formula; symmetry; method; cell volume per atom [Å³ per atom]
Ti3VO8; C222; PBEsol; 11.2